[r2SCAN+rVV10] α-cristobalite SiO₂(101) with 4.9 Q³ silanols/nm², O atom (in C12H29HfO4; bonded to C and Hf; one of 3 alike) of reacted Hf(OiPr)4 (turned into C12H29HfO4 (with H from the slab, on O)), surface coverage 0.61 nm⁻² (remark: other products may be lower): O-C bond distance = 1.41 angstrom, O-Hf bond distance = 1.92 angstrom, height along the surface normal, measured from the adsorbate-free slab's topmost heavy atom = 2.6 angstrom